Q: What does r²SCAN+rVV10 give for the reaction [C8H18O3P]* + Ru(tmm)(CO)3 → [C8H18O3P]Ru(tmm)(CO)2* + CO (Ru(tmm)(CO)3 = tricarbonyl(trimethylenemethane)ruthenium) at a full inhibitor layer of octylphosphonic acid (bound by OctPO3H2 + OH* → PC8H18O3* + H2O; 0.7 per nm²) on methylated amorphous SiO2 (a model of SiOCH), with 2.8 Si-CH3 and 1.4 OH per nm² (1.45 nm² cell) (remark: an unconfirmed saddle; one patch of a glass that a learned potential made; the slab may have a lower form)?
A: The Bader net atomic charge of the reacting O at the saddle point is -1.51 e, the Bader net atomic charge of the reacting Ru at the saddle point is 0.88 e and the Bader net atomic charge of the reacting C at the saddle point is 1.15 e.